DFT (PBEsol) gives Na8Tl2ClF7Br2 (Pm) a hole conductivity effective mass (directional harmonic mean) of 0.762 m_e.
DFT (PBE) gives CdZn5Te3Se3 (Cm) a hole conductivity effective mass (directional harmonic mean) of 0.241 m_e.
DFT-LDA predicts that a freestanding sheet of B2O3 (R-3c) (1L) has a hole conductivity effective mass (directional harmonic mean) of 1.259 m_e.
LAK gives ordered YInGa1.5Al0.5N4 (Pm) a hole conductivity effective mass (directional harmonic mean) of 0.880 m_e.